According to MEAM (force field), CrCo3 (space group #139) (+1% biaxial strain in the (001) plane) has a mean atomic volume of 11 Å3/atom. At the PBEsol level, ordered Sc0.6In0.2Ga0.2N (space group #44) (-1.5% biaxial strain in the (001) plane) shows a mean atomic volume of 11 Å3/atom. According to HSE06, Ta3ZrW2C3 (space group #156) has a formation enthalpy of -0.5 eV/atom. According to r2SCAN, V5CuOs4 (space group #123) has a formation enthalpy of -0.2 eV/atom. At the TPSSh level, Mg2Sn3ZnO6 (space group Pm) shows a calculated bandgap energy of 1.8 eV. According to rVV10, C3H12GaN (space group R3m) (remark: without LO-TO splitting) has a maximum zone-center phonon frequency (no LO-TO splitting) of 3046 cm^-1. According to SevenNet-l3i5 (machine-learned potential), Ru3PtGa4 (space group #166) has a lowest optical-branch frequency at the BZ center (negative for an imaginary mode) of 68.09 cm^-1. According to r2SCAN, iron (Fe) (space group #225) has a density of states within about 0.2 eV of the Fermi energy of 0.815 states/eV per atom, a Fermi velocity averaged over the Fermi surface of 4.366 10⁵ m/s, a spin polarisation near the Fermi level of -68.04 % and a maximum spin magnetic moment on a single atom of 2.874 Bohr magnetons. When Fe (γ (fcc), Fm-3m) is measured, the ordered moment is 0.7 μB (for Fe, approximate, metastable γ-Fe at low temperature). According to MS0, K3Na2Br5 (space group I4/mmm) has a calculated bandgap energy of 5.0 eV. According to r2SCANh, BaTa2S6 (space group #12) (+2% biaxial strain in the (100) plane, other dimensions held) has a calculated Eg^dir of 2.224 eV. According to AM05, CsSnH (space group P21/m) has a calculated bandgap energy of 0.6 eV. According to r2SCAN, ordered Sc4Au3In0.5Ga0.5 (space group #12) has a mean atomic volume of 20 Å3/atom.